{"compound": "MoSe2", "space_group": "C2/m, monoclinic", "method": "PBEsol+DMFT", "largest local d moment surviving at long times in the paramagnet [μB]": 0.000, "largest instantaneous d-shell moment m_inst [μB]": 1.734, "QP mass enhancement": 1.061}
{"compound": "scheelite CaWO4", "system": "biaxial ε∥ = +1%, (100) plane", "method": "r2SCAN meta-GGA", "electron effective mass [m_e]": 3.28}
{"compound": "Li2MgSiS4", "space_group": "I-4, tetragonal", "system": "biaxial ε∥ = -2%, (001) plane", "method": "PET-MAD-S 1.6 (machine-learned potential)", "atomic volume [Å³ per atom]": 20}
{"compound": "Nb2WAl", "space_group": "P4/mmm", "method": "LDA+SOC", "density of states within about 0.2 eV of the Fermi energy [states/eV per atom]": 0.771, "average vF [10⁵ m/s]": 3.047}
{"compound": "FeCo2PtN", "space_group": "P4/mmm", "system": "+2% biaxial strain in the (001) plane", "method": "HSE06 hybrid DFT", "density of states within about 0.2 eV of the Fermi energy [states/eV per atom]": 0.186, "near-EF spin polarization [%]": -52.99, "maximum local spin moment [μB]": 3.272}
{"compound": "Cr3GaN", "space_group": "Cmcm, orthorhombic", "system": "lattice parameters set to Ti3GaN values", "method": "MACE-MPA-0 (machine-learned potential)", "bulk modulus B [GPa]": 54}
{"compound": "Li2ZnGeO4", "space_group": "I-42m, tetragonal", "method": "r2SCAN meta-GGA", "calculated minimum vertical band gap [eV]": 3.637}
{"compound": "Nb3W4Mo", "space_group": "P4/mmm", "system": "-1% uniaxial strain along [110]", "method": "r2SCAN meta-GGA", "atomic volume [Å³ per atom]": 17}
{"compound": "Li3N", "space_group": "P6/mmm, hexagonal", "system": "biaxial ε∥ = +1.2%, (0001) plane", "method": "PBE0", "calculated minimum vertical band gap [eV]": 2.858}
{"compound": "MgPb3S3Se", "space_group": "R3m, rhombohedral", "method": "r2SCAN meta-GGA", "electron effective mass [m_e]": 0.28}
{"compound": "Sc2IrCoGa4", "space_group": "Amm2, orthorhombic", "system": "biaxial ε∥ = +1%, (001) plane", "method": "DFT (PBEsol)", "density of states within about 0.2 eV of the Fermi energy [states/eV per atom]": 0.669, "energy difference ΔE with respect to the unstrained lattice [meV/atom]": 1.949, "mean in-plane stress σ∥ (positive = tensile) [GPa]": 2.184}
{"compound": "Zr4Pt2NiPd", "space_group": "Pm, monoclinic", "system": "biaxial ε∥ = +0.8%, (001) plane", "method": "r2SCAN meta-GGA", "cell length a [Å]": 5.436, "cell length b [Å]": 4.339, "unit cell dimension c [Å]": 6.301, "mass density [g/cm^3]": 10.28, "average nearest-neighbor distance [Å]": 2.747, "shortest Pt–X distance (X in the first shell) [Å]": 2.755}
{"compound": "Sr2CoPd3Ga4", "space_group": "P-4m2, tetragonal", "method": "DFT-LDA", "density of states within about 0.2 eV of the Fermi energy [states/eV per atom]": 0.622, "near-EF spin polarization [%]": 4.09, "maximum local spin moment [μB]": 0.514}
{"compound": "Rh7Zn", "space_group": "Fm-3m, cubic", "method": "r2SCAN meta-GGA", "density of states within about 0.2 eV of the Fermi energy [states/eV per atom]": 1.127}
{"compound": "HfRu2TiN2", "space_group": "Pm, monoclinic", "method": "DFT (PBEsol)", "atomic volume [Å³ per atom]": 12}
{"compound": "Pt3MoSe6Te2", "space_group": "Pmm2, orthorhombic", "method": "rev-vdW-DF2", "calculated Eg [eV]": 0.0}